Calculated properties

With DFT (r2SCAN), we obtain for Cl trapped at a vacancy of Al in Ta2AlC (P63/mmc) (remark: not checked against measurements) a log10 of the vacancies per host atom needed to trap half of the Cl (100 °C) of -32.5, a log10 of the vacancies per host atom needed to trap half of the Cl (400 °C) of -18.4 and a log10 of the vacancies per host atom needed to trap half of the Cl (800 °C) of -11.8.

Calculations on Cl trapped at a vacancy of Al in Ni2Al3 (P-3m1) (the lowest of the inequivalent Al sites) with RPBE on rescaled r2SCAN geometries (remark: not checked against measurements; the lowest interstitial has a host atom off its site, which may take a high barrier to reach; in the undisturbed crystal it would dissolve less, bind to vacancies much more strongly and perhaps move faster; includes the vacancy's move to another kind of site) yield a log10 of the vacancies per host atom needed to trap half of the Cl (100 °C) of -29.9, a log10 of the vacancies per host atom needed to trap half of the Cl (400 °C) of -16.8 and a log10 of the vacancies per host atom needed to trap half of the Cl (800 °C) of -10.7.

Calculations on the bound Cl–vacancy pair, with the vacancy on the C site, in tetragonal Ti2CN (I41/amd) with RPBE on rescaled r2SCAN geometries (remark: not checked against measurements; the lowest interstitial has a host atom off its site, which may take a high barrier to reach; in the undisturbed crystal it would dissolve less, bind to vacancies much more strongly and perhaps move faster; the small cell strains the interstitial, raising its energy; the lone vacancy reconstructs, with one N atom moved from its own site to a site of C) yield a log10 of the vacancies per host atom needed to trap half of the Cl (100 °C) of -70.6, a log10 of the vacancies per host atom needed to trap half of the Cl (400 °C) of -39.0 and a log10 of the vacancies per host atom needed to trap half of the Cl (800 °C) of -24.3.

Calculations on the bound Cl–vacancy pair, with the vacancy on the Ru site, in cubic RuTi (Pm-3m) with r2SCAN+rVV10 on rescaled r2SCAN geometries (remark: not checked against measurements) yield a log10 of the vacancies per host atom needed to trap half of the Cl (100 °C) of -65.5, a log10 of the vacancies per host atom needed to trap half of the Cl (400 °C) of -36.8 and a log10 of the vacancies per host atom needed to trap half of the Cl (800 °C) of -23.5.